DFT results

ωB97X-D3(BJ) predicts that the gas-phase formation of MoO(SiHCl2)Cl3 and HCl from MoOCl4 and SiH2Cl2 by silylation has a Mo–Cl bond distance (reacting bond, first reactant) of 2.27 angstrom, a Mo–Cl Mayer bond order in the first reactant (reacting bond) of 1.09, a Mo partial charge in the first reactant (Hirshfeld scheme) of 0.82 e, a length of the reacting H–Si bond in the second reactant of 1.47 angstrom and a Mayer's bond order for the reacting hydrogen-silicon bond in the second-listed reactant of 0.94.
LAK on r²SCAN geometries predicts that a metal with a share of the trapped electrons at an O vacancy (charge 0) in a-InGaZnO (In:Ga:Zn = 3:1:2) (remark: such values missed their lab check; a learned potential made the glass; some sites include a lasting rearrangement of the glass) has a gallium-71 quadrupolar coupling magnitude C_Q averaged across 5 sites where the atom is gallium of 14.3 MHz, a ⁷¹Ga nuclear quadrupole coupling constant C_Q (smallest absolute value, 5 sites with Ga in that position) of 11.1 MHz, a ⁷¹Ga nuclear quadrupole coupling constant C_Q (largest absolute value, 5 sites with Ga in that position) of 20.8 MHz and a 1σ width of the distribution of ⁷¹Ga quadrupolar coupling magnitudes C_Q over 5 sites where that atom is gallium of 4.3 MHz.